Within r2SCAN, La2TiIr3P4 [P-4m2] is found to have an interband contribution to ε_2 at 0.5 eV of 42, an interband contribution to ε_2 at 0.75 eV of 43, an interband contribution to ε_2 at 1 eV of 28, an interband contribution to ε_2 at 1.25 eV of 17, an interband contribution to ε_2 at 1.5 eV of 17 and an interband contribution to ε_2 at 2 eV of 13.

Within r2SCAN+rVV10, C17H15N3O3 [Cc] is found to have an electron effective mass along a of 3.4 mₑ and an electron mass parallel to the b-axis of 5.7 mₑ.

Cu3InS4 [Pmn2_1] was studied in r2SCAN, where its CIE L* equals 36, its colour parameter a* equals -9, its CIELAB b* (+ yellow, − blue) equals -16 and its metric chroma C*_ab equals 18.

Within r2SCAN, Sr2ZnRhO6 [R-3] is found to have an E_hull of 0.0 meV per atom, a cohesion energy of 4.65 eV/atom and a theoretical density of 5.96 g cm⁻³.

Ti3PdZn2 [P4mm] was studied in r2SCAN, where its magnetic moment equals 0.04 μB per atom.

Ag2AuF [R3m] was studied in r2SCAN (remark: metallic, and in good metals electrons carry most of the heat), where its B/G equals 4.80, its longitudinal elastic wave velocity (v_l) equals 3.51 km s⁻¹, its v_t equals 1.42 km s⁻¹, its v_m equals 1.61 km s⁻¹, its T_Debye equals 192 K and its minimum lattice thermal conductivity equals 0.57 W/(m·K).

Within r2SCAN with spin–orbit coupling, SrCa4Te5 [I4/mmm] is found to have a r2SCAN+SOC band gap of 1.67 eV.

Within r2SCAN+U+rVV10, CuFeBr3Cl [P1] is found to have a maximum integrated spin magnetization within an atomic sphere of 3.78 μ_B.

K6Cu2O5 [C2/m] was studied in r2SCAN, where its energy offset ΔE to the next same-spin valence band equals 0.00 eV.

K4Sc3PaS8 [R-3m] was studied in HSE06, where its calculated electronic band gap equals 0.00 eV.

Within r2SCAN, Sc2ZrPt3 [Cmmm] is found to have a reflectivity for light of wavelength 450 nm of 16 %, a reflectivity for light of wavelength 550 nm of 56 %, a reflectivity for light of wavelength 633 nm of 61 % and a reflectivity for light of wavelength 650 nm of 64 %.

Li2AgScF6 [R3] was studied in r2SCAN, where its r2SCAN gap without SOC equals 3.85 eV.